Simulation summary

C_O near the a-Al2O3/bixbyite In2O3(001) interface, in the amorphous Al2O3, 0.4 Å away from interface 1 by HISS (remark: one site in one model; a metastable level in HSE06; the defect moves or rebonds away from this site; includes a wider rearrangement of the stack; the same calculation in HSE06 missed its lab check) -> +6/+5 transition level above the VBM of bixbyite In2O3 2.72 eV